Q: What does SCAN+rVV10 give for Cr4TaTi (space group F-43m, #216) (biaxially strained by -1% in the (110) plane)?
A: The average volume per atom is 13.0 Å³ per atom.

Task: estimate the r2SCAN result for Pd3La2Ca (space group P4/mmm, #123).
Answer: average volume per atom 23.8 Å³ per atom

Task: estimate the PET-OMat-S (machine-learned potential) result for In5P4As (space group R3m, #160).
Answer: average volume per atom 27.1 Å³ per atom

Q: What does HSE06 give for BiSrSe3 (space group C2/m, #12)?
A: The average volume per atom is 33.7 Å³ per atom.